Simulation summary

At the rev-vdW-DF2 level, the band of the wag of CH2 bonded to C and Ru (mixed with the bend of OH bonded to two Al; 2 modes per cell) at the reacting site after the step Ru(dmbd)(CO)3 → Ru(dmbd)(CO)2* + CO (dmbd = 2,3-dimethylbutadiene) on hydroxylated α-Al2O3(0001) surface with 15.3 bridging OH groups per nm² (1.4 nm² surface cell) (remark: not checked against measurements; the product may have lower forms) shows a surface-normal component of the infrared intensity per cell of 11 km/mol.
At the HSE06 on r²SCAN+rVV10 geometries level, La,V co-doped antipolar orthorhombic Pbca HfO2 with 6.25% La and 6.25% V on the cation sites (0 GPa, Hf28La2V2O64 quasirandom supercell, single configuration) (remark: not checked against measurements) shows a total energy difference with respect to the polar Pca2_1 polymorph of 21.4 meV per formula unit.
According to r²SCAN molecular dynamics, the recoil ejection of H2O from the surface of amorphous HfO2 with 6.7 OH per nm², then modified (added HCl: 0.8 per nm²) (single 1.911 eV recoil event, entire H2O fragment knocked perpendicularly away from the surface, initially held by 1 O–Hf bond with its O atom 0.73 Å lower than the highest atom, lateral cell area 1.19 nm², 0 K) (remark: may be off, as the trajectory didn't conserve energy well; a learned potential made the glass) has a height gain of the H2O after 11.8 fs of 0.50 Å, a height gain of the H2O after 26.8 fs of 1.01 Å, a height gain of the H2O after 46.3 fs of 1.53 Å, a height gain of the H2O after 68.8 fs of 2.01 Å, a height gain of the H2O after 95.8 fs of 2.50 Å and a height gain of the H2O after 127.3 fs of 3.00 Å.
At the r²SCAN on r²SCAN+rVV10 geometries level, a free-standing (-111) film of 6 cation layers cut from monoclinic (P21/c) ZrO2 (bare, doped with 2 Nd for Zr and 1 O vacancy per 44 Å² cell, dopants in the middle layers) (remark: not checked against measurements) shows a solution energy of Nd taking up hexagonal Nd2O3 and giving off monoclinic ZrO2 of 0.771 eV per Nd and a doping-induced change in vacuum-level offset (absolute value) of 0.28 eV.
At the optB88-vdW//rev-vdW-DF2 level, the CCOH/Ir(100) adsorption system (remark: the same calculation in rev-vdW-DF2 missed its lab check) shows a formation energy relative to CH4(g), H2O(g) and H2(g) of 2.24 eV.
At the r²SCAN+rVV10 level, the etch step H(g) → H (on the site's own Si), with none of the surface's bonds parted (the first reaction of H• near the Si-Si chain bond of (*Si)(*SiF)2SiF) on Si(110) with a single fluorine atom chemisorbed on each first-layer silicon atom (cell area 1.25 nm²) (remark: this method missed its lab check on barriers; another bond may react more easily; no saddle was found; semilocal DFT tends to lower or remove radicals' barriers) shows a ΔE‡ relative to the initial state of the path of 0.00 eV.
At the binary-encounter-Bethe (BEB) theory on G0W0 levels//ωB97X-D3(BJ) level, gaseous AlCl3(NCMe) (name: (acetonitrile)trichloroaluminium) (remark: not checked against measurements) shows a total electron-impact ionization cross section at 12 eV of 0.466 Å², a total electron-impact ionization cross section at 15 eV of 3.01 Å², a total electron-impact ionization cross section at 20 eV of 7.53 Å², a total electron-impact ionization cross section at 30 eV of 13.8 Å², a total electron-impact ionization cross section at 50 eV of 18.7 Å² and a total electron-impact ionization cross section at 70 eV of 19.4 Å².
At the r²SCAN+rVV10 level, an interstitial K atom in MgZnSe2 (space group #115) (alloy with an ordered atomic arrangement) (remark: the guest may have taken a host atom's site; this charge state isn't settled) shows a minimum K–Se interatomic distance in charge state -1 of 2.86 Å.
According to DFT-r2SCAN, Ag diffusing by the vacancy mechanism in Ni2Si (dinickel silicide) (space group #62) (Ni sublattice, paired with V_Ni, lattice parameters b < a < c) (remark: not checked against measurements) has a binding energy of the solute–vacancy pair (positive values mean binding) of 0.24 eV.
According to DFT-HSE06, In on Si's site near the interface of amorphous SiO2 on amorphous InGaZnO4 (5.8 Å into the amorphous SiO2 from interface 2, at a site bonded to 4 O) (remark: one site in one model; a metastable level; involves a charge at which the stack's own anions bond to each other; not converged with the cell's size; this method missed its lab check; includes rebonding) has a ΔQ (+1/0) of 21.2 amu^½ Å.
At the DFT-HSE06 level, an Al substitutional on Sn neighboring a Nb substitutional on Sn in rutile stannic oxide (space group #136) (lowest-energy configuration for each charge state) (remark: not checked against measurements) shows an Ω_rel for q = +1 with EF at the valence-band maximum of -8.8 Å³ and an Ω_rel for q = +1 with EF at the conduction-band minimum of 0.0 Å³.
According to HSE06 on r²SCAN geometries, an O atom (bonded to 3 Ga; 3.37 Å from the defect) at interstitial H (charge -1; as a hydroxyl; nearest metals Ga at 2.5 Å, In at 2.7 Å, Ga at 2.7 Å, Ga at 2.9 Å and Ga at 2.9 Å) in a-InGaO (In:Ga = 1:5) (remark: such values missed their lab check; a learned potential made the glass; metals trap two of the electrons, and in HSE06 such forms are almost never as stable as charge +1) has a ¹⁷O quadrupolar coupling constant C_Q of 6.49 MHz.
At the DFT-r2SCAN level, Al on Si's site next to interstitial H in 4H-SiC (space group P63mc) (4H polytype, charge 0, on the Si site with 4 C at 1.88 to 1.89 Å, atom: Al with 1 H at 1.71 Å and 3 C at 1.90 to 1.94 Å, part of the defect) shows a net Bader charge on Al in the ground state of 2.29 e.
At the ωB97X-D3(BJ) level, the gas-phase protolysis SiCl3NH2 + NH3 → SiCl2(NH2)2 + HCl shows a S(products) − S(reactants) at 298 K and 1 bar of -10.8 J/(mol K) and a ΔZPE of reaction of -5.8 kJ/mol.
At the DFT-PBEsol level, diffusion of the pair of substitutional Cl and a vacancy on Ni sites along the Σ9 (221)[1-10] symmetric tilt grain boundary in CsCl-type NiAl (remark: not checked against measurements; the defect's lowest form includes an antisite, and might come apart) shows a ΔE_seg (reference: same defect in bulk NiAl, negative = segregation favored) of -1.40 eV.
According to PBE0-D3(BJ)/SMD//B3LYP-D4, the reaction SiH2(SiH3)-SiH3 + HF2⁻ (Si-Si cleavage, aqueous, Si cluster model) (no added explicit water, 1 mol L⁻¹ etchant, associative reaction path) (remark: this method missed its lab check; the change with temperature is unreliable; with so few waters the barrier may be far off) has a log10 of the reaction rate per bond in 1/s from the Eyring equation at 80 °C with 1 M etchant of -0.4.
According to DD-PBE0, chlorine substituting for oxygen in amorphous InGaZnO4 generated with a cooling rate of 270 K/ps (averaged over sites, Fermi level at EC, chemical potentials from ½Cl2 and ½O2) (remark: a learned potential made the glass; not checked against measurements) has an E^f (q = +1) of 2.23 eV.
At the r²SCAN on HSE06 geometries level, a Li substitutional on Ga neighboring an interstitial H atom in GaN (gallium(III) nitride) (charge +1, spin 1, about Cs symmetry, nucleus: Ga with 4 N at 1.93 to 1.95 Å, 1.95 Å from the atom with the most spin, mean of 2 alike, the lower in isotropic coupling's size of 2 such) shows a ⁶⁹Ga quadrupolar coupling constant CQ of 10.6 MHz and a ∫(ρ↑ − ρ↓) dV over the atom's Voronoi cell of -0.007 electrons.
At the DD-RSH-CAM level, a Nb substitutional on Zr in zircon (ZrSiO4) (remark: this method missed its lab check on levels) shows a zero-phonon line energy E_ZPL for capture of a hole by the defect with charge 0 of 4.44 eV, a Franck–Condon shift for hole capture at charge 0 of 1.03 eV, a mean phonon energy of the q → q + 1 hole-capture transition with q = 0 of 95 meV, a S (Huang–Rhys, lower bound) for h⁺ capture at q = 0 of 10.8, a classical hole capture barrier from the configuration coordinate diagram (initial charge 0) of 2.82 eV and a PL band maximum ħω_max for radiative capture of a VBM hole in charge state 0 of 3.41 eV.
At the BEEF-vdW on rev-vdW-DF2 geometries level, an ordered monolayer of the amine C4H11N (R-NH2 → RNH2*, R = butyl) on bare Rh(111) (4.6 molecules per nm², 2 per cell) (remark: this kind of calculation missed its lab check; such changes were mostly too negative) shows a Φ_coated − Φ_uncoated of -3.02 eV.
At the DFT-r2SCAN level, an added Y atom in a-Zr2Al2O7 (net charge +3, mean of the cells) (remark: not checked against measurements; a learned potential made the glass; a lower path may be missing) shows an Em for migration 10 Å away from the lowest-energy site of 4.41 eV.
According to RPBE//rev-vdW-DF2, AlH3I* → AlH3* + I* on the Al-terminated D0₂₃ ZrAl3(110) surface (remark: this method puts whole depositions too far uphill) has an energy change of the surface reaction, each species adsorbed on its own of -0.39 eV.
At the DFT-r2SCAN level, an O atom (bonded to 1 In and 2 Ga; to 2 In and 2 Ga without the defect; 2.36 Å from the defect) at interstitial H (charge -1; as a hydroxyl; nearest metals Ga at 2.5 Å, Zn at 2.7 Å, In at 2.7 Å, Ga at 3.0 Å and In at 3.0 Å) in amorphous indium gallium zinc oxide with an atomic ratio of In:Ga:Zn = 1:4:1 (remark: not checked against measurements; a learned potential made the glass; it may ionize in a larger cell; metals trap two of the electrons, and in HSE06 such forms are almost never as stable as charge +1; includes a lasting rearrangement of the glass; without the cell's charged background, about 0.2 eV higher per unit of positive charge; with the core hole its sign may differ) shows an initial-state O 1s core-level shift (CLS) from the mean O binding energy in the defect-free film of 0.02 eV and a change in the atom's initial-state O 1s binding energy on introducing the defect of -0.66 eV.
At the HISS level, a Zn substitutional on Al neighboring the N vacancy in AlN (aluminum nitride) (overall spin moment 1 μB when the defect charge is +1, 0 μB when it is 0) (remark: such values missed their lab check) shows a Franck–Condon shift dFC in charge state +1, from the geometry of charge state 0 of 1.16 eV, a S (q = +1, from the q = 0 geometry) of 35, an effective phonon energy at charge +1, +1/0 configuration coordinate of 29 meV, a Franck–Condon shift dFC in charge state 0, from the geometry of charge state +1 of 1.27 eV, a S (q = 0, from the q = +1 geometry) of 32 and an effective phonon energy at charge 0, +1/0 configuration coordinate of 35 meV.
According to HSE06-D3//r²SCAN+rVV10, acetic acid adsorbed on β-Si3N4(0001) with 6.0 Cl and 6.0 NH per nm² (adsorbed without dissociation, 0.67/nm²) (remark: not checked against measurements) has a ΔE_ads (negative means binding) of -0.29 eV.
According to TASK on r²SCAN geometries, tellurium-doped Si3Ge (P-4m2) containing 1.9×10²⁰ cm⁻³ of substitutional Te_Ge (1.56% of that sublattice) (ordered-alloy model without spin-orbit coupling, periodic arrangement of neutral dopant atoms, undoped bulk r2SCAN cell dimensions) (remark: not checked against measurements; its carriers are neither clearly free nor bound) has a theoretical energy gap between the highest occupied and lowest unoccupied bands of the doped cell on the k-point mesh of 0.149 eV.
According to PW6B95-D3(BJ)//ωB97X-D3(BJ), the metathesis reaction Co(CH2CHCH2)(CO)3 + SiH(CH3)3 → CoH(CO)3 + Si(CH2CHCH2)(CH3)3 in the gas phase (remark: not checked against measurements) has an enthalpy of reaction at 298 K of 57.1 kJ/mol.
At the rev-vdW-DF2 level, Si2H6 adsorbed on Mo(321) precovered with 5.4 I per nm² (1.11 nm² cell) (remark: the layer rearranges into a higher form than its reference, and a lower one may exist; an adsorbed state may be short-lived; it may split as it lands) shows a shortest adsorbate-to-substrate Si–Mo bond distance of 2.54 Å, a shortest adsorbate-to-substrate H–Mo bond distance of 1.83 Å, a max. Si-H bond length (adsorbate) of 1.74 Å and a Si-Si bond length of the adsorbed species of 2.40 Å.
According to DFT-r2SCAN, antipolar Pbca-Hf0.5Zr0.5O2 with 12.5% of the host cations replaced by lanthanum and 3.12% of the oxygen sites left vacant to compensate (epitaxial constraint: polar phase (001), biaxial strain -2%, orientation of lowest energy for this phase, 1 SQS, Hf14Zr14La4O62) (remark: not checked against measurements) has a pseudocubic short-axis length of 5.023 Å, a bpc (apc ≤ bpc ≤ cpc) of 5.202 Å and a longest pseudocubic lattice constant of 5.325 Å.
At the DD-r²SCAN level, a Mg substitutional on Ga neighboring an interstitial H atom in GaAs (gallium(III) arsenide) (lowest-energy configuration for each charge state) shows a lowest eigenvalue of the elastic dipole tensor in charge state 0 (positive for lattice expansion) of 5.8 eV, an intermediate eigenvalue of the elastic dipole tensor in charge state 0 (positive for lattice expansion) of 8.4 eV and a largest principal value of the elastic dipole tensor in charge state 0 (positive for lattice expansion) of 8.4 eV.
At the RPBE on r²SCAN+rVV10 geometries level, a ferroelectric Pca2_1 ZrO2(001) film sandwiched between Ta(110) electrodes under short-circuit conditions (abrupt single-domain model, 8 cation planes across the film, bcc Ta lattice-matched to the film by strain, cubic fluorite as the polarization reference) (remark: the same calculation in r2SCAN+rVV10 missed its lab check; includes any change in the interface's bonding) shows a ferroelectric modulation of the electron barrier height (polarisation away from minus towards the electrode) of -0.45 eV.
According to DFT-HSE06, an interstitial K atom in InAl7N8 (space group #8) (alloy with an ordered atomic arrangement) (remark: a lower state may be missing; a further charge may be stable; this method missed its lab check) has a highest stable defect charge state of 1 e and a lowest stable charge state of 0.00 e.